We ran LAK ΔSCF on r2SCAN geometries on an O atom (neighbours Ga at 1.87 Å (which has 4 O), Ga at 1.98 Å (4 O), Zn at 2.05 Å (3 O), In at 2.18 Å (5 O); 2.54 Å from the defect) at an O vacancy (charge 0; the missing O was bonded to 2 In, 1 Ga and 1 Zn; nearest metals Zn at 1.7 Å, Ga at 1.7 Å, In at 2.4 Å, In at 2.4 Å and Ga at 3.3 Å) in amorphous indium gallium zinc oxide with an atomic ratio of In:Ga:Zn = 4:1:1 (remark: not checked against measurements; a learned potential made the glass) and found that its O 1s core-level binding energy shift relative to the O average in the defect-free film is 0.94 eV.
We ran HSE06 ΔSCF on r2SCAN geometries on Hg at the Ga position in monoclinic Ga2O3 (charge -1, on the Ga site with 6 O at 1.94 to 2.07 Å, atom: O with 2 Ga at 1.80 Å and 1 Hg at 2.19 Å, 2.2 Å from the defect) (remark: such values missed their lab check) and found that its ΔEB(O 1s) relative to the same site in the perfect lattice is -1.00 eV and its O 1s core-level shift with respect to the site-averaged pristine bulk value is -0.87 eV.
We ran HSE06 ΔSCF on an O atom (bonded to 2 Si at 1.65 to 1.72 Å and 1 Hf at 2.40 Å; 3.5 Å from the defect's centre; 1.5 Å into the amorphous SiO2 from the interface) at interstitial H (charge +1; 0.9 Å into the amorphous SiO2 from the interface) in a stack of amorphous SiO2 with an amorphous HfO2 overlayer (remark: atoms' shifts narrowly missed their lab check; one small model of the interface; includes this model's interface dipole) and found that its ΔBE(O 1s) vs. the interior mean of defect-free amorphous HfO2 is 2.81 eV.
When an O atom (in C5H7O2; bonded to C, and to In of the surface; one of 2 alike) of reacted acetylacetone (enol) (split into C5H7O2 (on In) and H (on O)) on fluorinated (111)-oriented bixbyite In2O3 surface with 3.4 μ-F per nm² (adsorbed at an areal density of 0.56/nm²) is calculated with r2SCAN ΔSCF on r2SCAN+rVV10 geometries (remark: not checked against measurements; other products may be lower), the shift in oxygen 1s binding energy from that of oxygen bonded to carbon in acetylacetone vapor is -0.35 eV, the initial-state part of the O 1s shift (relative to O bonded to C in gaseous Hacac) is 1.14 eV and the O 1s CLS, final-state (screening) term, relative to O bonded to C in gaseous Hacac is -1.49 eV.
We ran PBEsol ΔSCF on r2SCAN geometries on an O atom (bonded to 1 Ti at 1.92 Å and 2 Zr at 2.00 to 2.06 Å; 2.5 Å from the defect's centre; 1.9 Å into the orthorhombic Hf0.5Zr0.5O2 from the electrode's outer plane that the polarization points away from) at interstitial N (1.4 Å outside the electrode's outer plane that the polarization points away from) in a stack of orthorhombic Hf0.5Zr0.5O2 between TiN(111) electrodes with 5.6 more O per nm² (remark: atoms' shifts narrowly missed their lab check; one small model of the interface; the oxide has a head-to-head domain wall; includes a wider rearrangement of the stack; atoms move off their sites; the shift's zero is unsure by a few tenths of an eV) and found that its ΔEB(O 1s) relative to the mean defect-free o-Hf0.5Zr0.5O2 line at 3–5.5 Å from the metal is -1.59 eV, its initial-state part of the O 1s shift (relative to the mean line 3 to 5.5 Å from the metal in the orthorhombic Hf0.5Zr0.5O2 without the defect) is -1.25 eV and its final-state (screening) part of the O 1s shift (relative to the mean line 3 to 5.5 Å from the metal in the orthorhombic Hf0.5Zr0.5O2 without the defect) is -0.34 eV.
We ran HSE06 ΔSCF on r2SCAN geometries on Al at the Sc position paired with an O monovacancy in cubic Sc2O3 (charge 0, on the Sc site with 6 O at 2.12 Å, atom: O with 1 Al at 1.97 Å and 3 Sc at 2.10 to 2.16 Å, 2.0 Å from the defect) (remark: such values missed their lab check) and found that its change in oxygen 1s binding energy from its perfect-crystal value is -0.08 eV.
We ran LAK ΔSCF on r2SCAN geometries on the O atom (of those within 4 Å) whose 1s level changes most at interstitial H (charge -1) in amorphous indium gallium zinc oxide with an atomic ratio of In:Ga:Zn = 1:3:2 (remark: not checked against measurements; a learned potential made the glass; without the cell's charged background, about 0.2 eV higher per unit of positive charge; some sites aren't minima in HSE06; some sites include a lasting rearrangement of the glass; most sites probably have a lower form) and found that its mean O 1s binding energy of the 6 sites bound to 1 In, 1 Ga and 1 Zn minus that of all O atoms in the defect-free film is -0.74 eV and its mean O 1s binding energy of the 4 sites bound to 1 In, 1 Ga and 2 Zn minus that of all O atoms in the defect-free film is -0.50 eV.
We ran r2SCAN ΔSCF on HSE06+D3(BJ) geometries on an O atom (bonded to 3 Hf at 2.09 to 2.19 Å; 3.1 Å from the defect's centre; 4.6 Å into the amorphous HfO2 from the interface) at an O vacancy (charge +2; 6.4 Å into the amorphous HfO2 from the interface) in a stack of a-HfO2 on monolayer WSe2 (remark: atoms' shifts narrowly missed their lab check; one small model of the interface; includes a wider rearrangement of the stack; an unsure alignment; atoms move off their sites; the defect has rebonded away from its first site) and found that its O 1s CLS vs. the same atom with the defect absent is 0.74 eV.